## Zr2CoZn (P4/mmm), neutral Co vacancy, 32-atom cell
DFT-r2SCAN results
average outward displacement of the defect's nearest neighbors: -0.041 Å
maximum host-atom displacement Δr_max: 0.052 Å

## CdAs₂ (cadmium diarsenide) (I4₁22), Pd substitutional on Cd (Pd_{Cd}), on 1 of 16 sublattice sites
DFT (LDA) results
remark: doubtful: it includes the strain energy of another functional's geometry
ΔE_sub: 0.80 eV

## UWB₄ (Cmmm), neutral U-site vacancy (V_{U}), supercell size: 24 atoms
DFT (LDA) results
DOS within ~0.4 eV of EF: 0.741 states/eV per atom
electron spin polarization in an energy window around EF: 8.57 %
max. atomic spin moment ms: 0.453 μB

## Hf₄Co₂CuRh (P4/mmm)
DFT-PBEsol results
magnetic moment per atom: 0.08 μB per atom

## VMo2B2 (P4/mbm), (101) surface, 6.9 Å film
DFT (LDA) results
DOS within ~0.2 eV of EF: 0.623 states/eV per atom

## YGa₂Sb (P4/mmm)
EV93 results
DOS within ~0.4 eV of EF: 0.371 states/eV per atom

## MnMoP₂ (P6₃/mmc), (112̄0) face, 4.8 Å thick film
PBEsol+DMFT results
calculated energy band gap: 0.00 eV

## B2 TiRu (Pm-3m), Cd substituting for Ru, 1 in 16
DFT-HSE06 results
DOS within ~0.4 eV of EF: 0.199 states/eV per atom

## MgSc₃S (Pm3̄m), Se substitutional on S (Se_{S}), Se doping level: 25%
HISS results
DOS within ~0.4 eV of EF: 0.544 states/eV per atom

## FeTi₂Si₂ (P4/mbm), (100) face, 6.0 Å thick film
r²SCAN+rVV10 results
remark: doubtful
magnetic moment per atom: 0.29 μB per atom

## Be₂Zn₃S₃Se₂ (R3m), neutral S-site vacancy (V_{S}) (next to 3 Be and 1 Zn), supercell size: 40 atoms
DFT-r2SCAN results
average outward displacement of the defect's nearest neighbors: -0.046 Å
maximum host-atom displacement Δr_max: 0.816 Å

## BaMg₂S₃ (Immm), (010) face, 10.3 Å thick film
HSEsol results
E_vac − E_CBM: 2.58 eV

## FeNi₅ (Amm2), neutral antisite Fe on the Ni sublattice (Fe_{Ni}) (site 3 of 5), supercell size: 36 atoms
DFT-r2SCAN results
DOS within ~0.4 eV of EF: 0.936 states/eV per atom
electron spin polarization in an energy window around EF: -68.52 %
total spin moment per cell: 40.5 μB
max. atomic spin moment ms: 3.088 μB

## VIr2Al8 (Immm), (001) surface, 16.6 Å film
DFT-PBEsol results
work function φ: 4.72 eV

## Ti₅Al₂C₂N (R3̄m), Sn substitutional on Ti (Sn_{Ti}) (next to 3 C), on 1 of 20 sublattice sites
DFT-PBEsol results
DOS within ~0.4 eV of EF: 0.405 states/eV per atom

## Zn3HgSe2Te2 (Amm2)
MACE-MPA-0 (machine-learned potential) results
incompressibility: 45 GPa